formula & space group & theory & result \\
\hline
Li3AuCl4 & R3m & PBEsol & lowest zone-centre optic mode frequency (negative when imaginary) -64.50 cm-1; direction-averaged optical dielectric constant 3.214; directionally averaged long-wavelength refractive index 1.793 \\
W$_{2}$Pt$_{4}$Ni$_{3}$ & #12 & HISS & theoretical VBM–CBM gap 0.00 eV \\